DFT results

## a-Si2N2O (NH2: 1.7 nm⁻², OH: 3.4 nm⁻², NH: 3.4 nm⁻²), reaction O-H* + SiH3Cl → O-SiH3* + HCl, 1.18 nm² supercell, gas pressure 10 Pa
transition-state theory on rev-vdW-DF2//r2SCAN+rVV10 results
remark: this method missed its lab check on sticking probabilities; its edge-sharing tetrahedra may be unusually reactive; one patch of a glass that a learned potential made; the slab has a lower form; with estimated vibrations
common logarithm of the net per-site reaction rate in s⁻¹ at 150 °C, competition from other reactions ignored: -3.9
common logarithm of the net per-site reaction rate in s⁻¹ at 250 °C, competition from other reactions ignored: -3.1
common logarithm of the net per-site reaction rate in s⁻¹ at 350 °C, competition from other reactions ignored: -2.5
common logarithm of the net per-site reaction rate in s⁻¹ at 450 °C, competition from other reactions ignored: -2.1

## clean ruthenium (0001) surface, reaction Ta(NtBu)(NMe2)3 → Ta(NtBu)(NMe2)2* + NMe2* (Ta(NtBu)(NMe2)3 = (tert-butylimido)tris(dimethylamido)tantalum) at a full inhibitor layer of aniline (bound by aniline → C6H6N* + ½ H2; 1.9 per nm²), 1.57 nm² supercell, gas pressure 10 Pa
transition-state theory on rev-vdW-DF2//r2SCAN+rVV10 results
remark: not checked against measurements; from a constrained structure, not a true saddle; the product can fall back, so it assumes a further step that takes 1 s; with estimated vibrations
common logarithm of the net per-site reaction rate in s⁻¹ at 150 °C, competition from other reactions ignored: -12.3
common logarithm of the net per-site reaction rate in s⁻¹ at 250 °C, competition from other reactions ignored: -12.2
common logarithm of the net per-site reaction rate in s⁻¹ at 350 °C, competition from other reactions ignored: -13.2

## methylated amorphous SiO2 (a model of SiOCH), with 2.8 Si-CH3 and 1.4 OH per nm², reaction O-H* + Ru(EtCp)(NC4H4) → O-Ru(EtCp)* + pyrrole (Ru(EtCp)(NC4H4) = (ethylcyclopentadienyl)(pyrrolyl)ruthenium) at a full inhibitor layer of bis(dimethylamino)dimethylsilane (bound by SiMe2(NMe2)2 + H* → SiC4H12N* + C2H7N; 0.7 per nm²), 1.45 nm² cell, gas at 10 Pa
transition-state theory on r2SCAN+rVV10 results
remark: not checked against measurements; from a constrained structure, not a true saddle; one patch of a glass that a learned potential made; the slab may have a lower form; the true top may be higher; with estimated vibrations
common logarithm of the net per-site reaction rate in s⁻¹ at 150 °C, competition from other reactions ignored: -12.9
common logarithm of the net per-site reaction rate in s⁻¹ at 250 °C, competition from other reactions ignored: -9.8
common logarithm of the net per-site reaction rate in s⁻¹ at 350 °C, competition from other reactions ignored: -7.8

## bare TiN(100), reaction [C6H13S]* + Ru(EtCp)2 → EtCp* + [C6H13S]Ru(EtCp) (Ru(EtCp)2 = bis(ethylcyclopentadienyl)ruthenium) at a full inhibitor layer of hexanethiol (bound by HexSH → C6H13S* + ½ H2; 5.6 per nm²), 1.78 nm² cell, gas at 10 Pa
transition-state theory on r2SCAN+rVV10 results
remark: not checked against measurements; a surface atom is drawn up, over an unknown barrier; from a constrained structure, not a true saddle; its electronic state is in doubt; the final products' energy is unknown; with estimated vibrations
common logarithm of the net per-site reaction rate in s⁻¹ at 150 °C, competition from other reactions ignored: -121.7
common logarithm of the net per-site reaction rate in s⁻¹ at 250 °C, competition from other reactions ignored: -98.6
common logarithm of the net per-site reaction rate in s⁻¹ at 350 °C, competition from other reactions ignored: -82.9

## clean tungsten (110) surface, reaction Hf(NMe2)4 → C8H23HfN4* + H* (by C-H scission; Hf(NMe2)4 = tetrakis(dimethylamido)hafnium) at a full inhibitor layer of benzaldehyde (bound by benzaldehyde → C7H5O* + ½ H2; 2.0 per nm²), less one molecule per cell,, 1.48 nm² supercell, gas pressure 10 Pa
transition-state theory on optB88-vdW//r2SCAN+rVV10 results
remark: not checked against measurements; with estimated vibrations
common logarithm of the net per-site reaction rate in s⁻¹ at 150 °C, competition from other reactions ignored: 3.6
common logarithm of the net per-site reaction rate in s⁻¹ at 250 °C, competition from other reactions ignored: 4.0
common logarithm of the net per-site reaction rate in s⁻¹ at 350 °C, competition from other reactions ignored: 3.2

## amorphous Si3N4 surface with 4.3 NH2 nm⁻² and 4.3 NH nm⁻², reaction N-H* + BuCCH → N-(BuCCH·H)* (BuCCH = 1-hexyne), 1.16 nm² supercell, gas pressure 10 Pa
transition-state theory on ωB97M-V//r2SCAN+rVV10 results
remark: r2SCAN+rVV10 missed its lab check on sticking probabilities; its edge-sharing tetrahedra may be unusually reactive; one patch of a glass that a learned potential made; the slab has a lower form; with estimated vibrations
common logarithm of the net per-site reaction rate in s⁻¹ at 150 °C, competition from other reactions ignored: -15.5
common logarithm of the net per-site reaction rate in s⁻¹ at 250 °C, competition from other reactions ignored: -12.8
common logarithm of the net per-site reaction rate in s⁻¹ at 350 °C, competition from other reactions ignored: -11.0
common logarithm of the net per-site reaction rate in s⁻¹ at 450 °C, competition from other reactions ignored: -9.7

## OH-terminated a-WO3 (4.1 OH/nm²) as a model for tungsten native oxide, reaction HfCp(OMe)3 → Hf(C5H5)(OMe)2* + OMe* (HfCp(OMe)3 = (cyclopentadienyl)trimethoxohafnium), 1.46 nm² supercell, gas pressure 10 Pa
transition-state theory on rev-vdW-DF2//r2SCAN+rVV10 results
remark: this method missed its lab check on sticking probabilities; a lower path may exist; a structure isn't fully relaxed; one patch of a glass that a learned potential made; other bonds change too; the adsorbed molecule has a nearly broken bond; the product can fall back, so it assumes a further step that takes 1 s; with estimated vibrations
common logarithm of the net per-site reaction rate in s⁻¹ at 150 °C, competition from other reactions ignored: -3.8
common logarithm of the net per-site reaction rate in s⁻¹ at 250 °C, competition from other reactions ignored: -6.6
common logarithm of the net per-site reaction rate in s⁻¹ at 350 °C, competition from other reactions ignored: -8.6
common logarithm of the net per-site reaction rate in s⁻¹ at 450 °C, competition from other reactions ignored: -10.0

## fully OH-covered 4H-SiC(0001) with one OH on each top Si site, reaction OH* + BuSH → SBu* + H2O (BuSH = butanethiol), 0.98 nm² supercell, gas pressure 10 Pa
transition-state theory on rev-vdW-DF2//r2SCAN+rVV10 results
remark: this method missed its lab check on sticking probabilities; a higher saddle may lie on the way; on the hexagonally stacked one of this polytype's two terraces
common logarithm of the net per-site reaction rate in s⁻¹ at 150 °C, competition from other reactions ignored: -35.2
common logarithm of the net per-site reaction rate in s⁻¹ at 250 °C, competition from other reactions ignored: -29.0
common logarithm of the net per-site reaction rate in s⁻¹ at 350 °C, competition from other reactions ignored: -24.7
common logarithm of the net per-site reaction rate in s⁻¹ at 450 °C, competition from other reactions ignored: -21.6

## amorphous HfO2 film surface with an areal OH density of 6.7/nm², reaction O-H* + SiMe2(nBu)(NMe2) → O-SiMe2(nBu)* + HNMe2 (SiMe2(nBu)(NMe2) = butyl(dimethylamino)dimethylsilane), 1.19 nm² supercell, gas pressure 10 Pa
transition-state theory on rev-vdW-DF2//r2SCAN+rVV10 results
remark: this method missed its lab check on sticking probabilities; crowded by its periodic images; one patch of a glass that a learned potential made
common logarithm of the net per-site reaction rate in s⁻¹ at 150 °C, competition from other reactions ignored: -3.9
common logarithm of the net per-site reaction rate in s⁻¹ at 250 °C, competition from other reactions ignored: -4.0
common logarithm of the net per-site reaction rate in s⁻¹ at 350 °C, competition from other reactions ignored: -4.1
common logarithm of the net per-site reaction rate in s⁻¹ at 450 °C, competition from other reactions ignored: -4.1

## bare Pt(111), reaction [C4H9S]* + Hf(NMe2)4 → NMe2* + [C4H9S]Hf(NMe2)3 (Hf(NMe2)4 = tetrakis(dimethylamido)hafnium) at a full inhibitor layer of butanethiol (bound by BuSH → C4H9S* + ½ H2; 5.4 per nm²), less one molecule per cell,, 1.67 nm² cell, gas at 10 Pa
transition-state theory on optB88-vdW//r2SCAN+rVV10 results
remark: not checked against measurements; a surface atom is drawn up, over an unknown barrier; from a constrained structure, not a true saddle; the final products' energy is unknown; with estimated vibrations
common logarithm of the net per-site reaction rate in s⁻¹ at 150 °C, competition from other reactions ignored: -27.4
common logarithm of the net per-site reaction rate in s⁻¹ at 250 °C, competition from other reactions ignored: -23.3
common logarithm of the net per-site reaction rate in s⁻¹ at 350 °C, competition from other reactions ignored: -20.5

## amorphous Ta2O5 film surface with an areal OH density of 4.7/nm², reaction O-[C5H13O2Si]* + HfCl4 → O-HfCl3* + [C5H13O2Si]Cl at a full inhibitor layer of trimethoxy(propyl)silane (bound by Si(nPr)(OMe)3 + H* → SiC5H13O2* + CH4O; 1.6 per nm²), 1.27 nm² supercell, gas pressure 10 Pa
transition-state theory on optB88-vdW//r2SCAN+rVV10 results
remark: not checked against measurements; one patch of a glass that a learned potential made; the slab has a lower form; with estimated vibrations
common logarithm of the net per-site reaction rate in s⁻¹ at 150 °C, competition from other reactions ignored: -10.7
common logarithm of the net per-site reaction rate in s⁻¹ at 250 °C, competition from other reactions ignored: -6.2
common logarithm of the net per-site reaction rate in s⁻¹ at 350 °C, competition from other reactions ignored: -4.0

## amorphous Al2O3 film surface with an areal OH density of 7.2/nm², reaction O-H* + MoO2Cl2 → O-MoO2Cl* + HCl at a full inhibitor layer of hexafluoroacetylacetone (enol) (bound by Hhfac + OH* → C5HO2F6* + H2O; 2.7 per nm²), less one molecule per cell,, 1.11 nm² supercell, gas pressure 10 Pa
transition-state theory on r2SCAN+rVV10 results
remark: not checked against measurements; one patch of a glass that a learned potential made; the slab has a lower form; with estimated vibrations
common logarithm of the net per-site reaction rate in s⁻¹ at 250 °C, competition from other reactions ignored: -0.7
common logarithm of the net per-site reaction rate in s⁻¹ at 400 °C, competition from other reactions ignored: -1.1
common logarithm of the net per-site reaction rate in s⁻¹ at 550 °C, competition from other reactions ignored: -1.4

## clean molybdenum (110) surface, reaction MoOF4 → MoOF3* + F* at a full inhibitor layer of butanethiol (bound by BuSH → C4H9S* + ½ H2; 5.9 per nm²), 1.54 nm² supercell, gas pressure 10 Pa
transition-state theory on rev-vdW-DF2//r2SCAN+rVV10 results
remark: not checked against measurements; from a constrained structure, not a true saddle; its electronic state is in doubt; the adsorbed precursor is ionized, so this holds only at about one per cell; the inhibitors move aside, over an unknown barrier; the product can fall back, so it assumes a further step that takes 1 s; the top may be a constrained point on the way into the layer; with estimated vibrations
common logarithm of the net per-site reaction rate in s⁻¹ at 250 °C, competition from other reactions ignored: -8.7
common logarithm of the net per-site reaction rate in s⁻¹ at 400 °C, competition from other reactions ignored: -6.8
common logarithm of the net per-site reaction rate in s⁻¹ at 550 °C, competition from other reactions ignored: -7.2

## clean copper (111) surface, reaction Hf(NMe2)4 → C8H23HfN4* + H* (by C-H scission; Hf(NMe2)4 = tetrakis(dimethylamido)hafnium) at a full inhibitor layer of (dimethylamino)dimethyl(octyl)silane (bound by SiMe2(nOct)(NMe2) → SiC12H28N* + ½ H2; 1.3 per nm²), 1.48 nm² supercell, gas pressure 10 Pa
transition-state theory on rev-vdW-DF2//r2SCAN+rVV10 results
remark: not checked against measurements; an unconfirmed saddle; assumes that the H is carried off; the inhibitors move aside, over an unknown barrier; with estimated vibrations
common logarithm of the net per-site reaction rate in s⁻¹ at 150 °C, competition from other reactions ignored: -15.6
common logarithm of the net per-site reaction rate in s⁻¹ at 250 °C, competition from other reactions ignored: -13.6
common logarithm of the net per-site reaction rate in s⁻¹ at 350 °C, competition from other reactions ignored: -12.2

## hydroxylated monoclinic ZrO2(-111), with 4.5 bridging OH per nm², reaction O-H* + Ru(EtCp)2 → O-Ru(EtCp)* + EtCpH (Ru(EtCp)2 = bis(ethylcyclopentadienyl)ruthenium) at a full inhibitor layer of bis(dimethylamino)dimethylsilane (bound by SiMe2(NMe2)2 + H* → SiC4H12N* + C2H7N; 2.3 per nm²), 1.33 nm² cell, gas at 10 Pa
transition-state theory on rev-vdW-DF2//r2SCAN+rVV10 results
remark: not checked against measurements; from a constrained structure, not a true saddle; the final products' energy is unknown; the reference layer relaxed to a lower form; with estimated vibrations
common logarithm of the net per-site reaction rate in s⁻¹ at 150 °C, competition from other reactions ignored: -78.3
common logarithm of the net per-site reaction rate in s⁻¹ at 250 °C, competition from other reactions ignored: -63.7
common logarithm of the net per-site reaction rate in s⁻¹ at 350 °C, competition from other reactions ignored: -53.8

## amorphous MoO3 with 4.1 OH/nm² (model of the native oxide on Mo), reaction [C6H5N]H* + Hf(NMe2)4 → [C6H5N]Hf(NMe2)3* + HNMe2 (Hf(NMe2)4 = tetrakis(dimethylamido)hafnium) at a full inhibitor layer of aniline (bound by aniline + OH* → C6H6N* + H2O; 2.7 per nm²), less one molecule per cell,, 1.46 nm² supercell, gas pressure 10 Pa
transition-state theory on r2SCAN+rVV10 results
remark: not checked against measurements; a higher saddle may lie on the way; a structure isn't fully relaxed; from a constrained structure, not a true saddle; its electronic state is in doubt; one patch of a glass that a learned potential made; with estimated vibrations
common logarithm of the net per-site reaction rate in s⁻¹ at 150 °C, competition from other reactions ignored: 0.8
common logarithm of the net per-site reaction rate in s⁻¹ at 250 °C, competition from other reactions ignored: 3.0
common logarithm of the net per-site reaction rate in s⁻¹ at 350 °C, competition from other reactions ignored: 2.4

## Cu2O(100) with 5.6 bridging OH per nm² (a model of copper's native oxide), reaction Ru(EtCp)2 → C14H17Ru* + H* (by C-H scission; Ru(EtCp)2 = bis(ethylcyclopentadienyl)ruthenium) at a full inhibitor layer of acetic acid (bound by AcOH + OH* → C2H3O2* + H2O; 5.6 per nm²), 1.43 nm² cell, gas at 10 Pa
transition-state theory on r2SCAN+rVV10 results
remark: not checked against measurements; a higher saddle may lie on the way; other bonds change too; the product can fall back, so it assumes a further step that takes 1 s; with estimated vibrations
common logarithm of the net per-site reaction rate in s⁻¹ at 150 °C, competition from other reactions ignored: -29.6
common logarithm of the net per-site reaction rate in s⁻¹ at 250 °C, competition from other reactions ignored: -26.6
common logarithm of the net per-site reaction rate in s⁻¹ at 350 °C, competition from other reactions ignored: -24.5

## amorphous TiO2 film surface with an areal OH density of 4.1/nm², reaction Ru(tmm)(CO)3 → Ru(tmm)(CO)2* + CO (Ru(tmm)(CO)3 = tricarbonyl(trimethylenemethane)ruthenium) at a full inhibitor layer of butanethiol (bound by BuSH + OH* → C4H9S* + H2O; 2.7 per nm²), less one molecule per cell,, 1.46 nm² supercell, gas pressure 10 Pa
transition-state theory on optB88-vdW//r2SCAN+rVV10 results
remark: not checked against measurements; from a constrained structure, not a true saddle; one patch of a glass that a learned potential made; with estimated vibrations
common logarithm of the net per-site reaction rate in s⁻¹ at 150 °C, competition from other reactions ignored: -12.6
common logarithm of the net per-site reaction rate in s⁻¹ at 250 °C, competition from other reactions ignored: -10.3
common logarithm of the net per-site reaction rate in s⁻¹ at 350 °C, competition from other reactions ignored: -8.8

## clean Ge(100)-p(2×2) with buckled dimers, reaction SiH3Cl → SiH3* + Cl*, 1.28 nm² supercell, gas pressure 10 Pa
transition-state theory on r2SCAN+rVV10 results
remark: this method missed its lab check on sticking probabilities; a by-product's leaving isn't counted; a lower path may exist; the product can fall back, so it assumes a further step that takes 1 s
common logarithm of the net per-site reaction rate in s⁻¹ at 150 °C, competition from other reactions ignored: 1.8
common logarithm of the net per-site reaction rate in s⁻¹ at 250 °C, competition from other reactions ignored: 1.2
common logarithm of the net per-site reaction rate in s⁻¹ at 350 °C, competition from other reactions ignored: -0.6
common logarithm of the net per-site reaction rate in s⁻¹ at 450 °C, competition from other reactions ignored: -2.0

## 2×1 reconstruction of Si(100) with one NH2 and one H coadsorbed on each dimer and NH2 at the same end of every dimer in a row, reaction Si-H* + aniline → Si-NHPh* + H2, 1.18 nm² supercell, gas pressure 10 Pa
transition-state theory on optB88-vdW//r2SCAN+rVV10 results
remark: r2SCAN+rVV10 missed its lab check on sticking probabilities; with estimated vibrations
common logarithm of the net per-site reaction rate in s⁻¹ at 150 °C, competition from other reactions ignored: -15.4
common logarithm of the net per-site reaction rate in s⁻¹ at 250 °C, competition from other reactions ignored: -12.7
common logarithm of the net per-site reaction rate in s⁻¹ at 350 °C, competition from other reactions ignored: -10.9
common logarithm of the net per-site reaction rate in s⁻¹ at 450 °C, competition from other reactions ignored: -9.6